Simulation summary

r2SCAN predicts that Fe5CoPt4 [Pmmm] has a computed E_gap of 0.00 eV. HSE06 gives Na3Ca3IO8 [R-3m] a computed E_gap of 2.57 eV. HSE06 predicts that Pu2BrF4 [R-3m] has a computed E_gap of 0.15 eV. r2SCAN predicts that silver rhenium chloride (AgReCl6) [R-3] has a computed E_gap of 0.00 eV.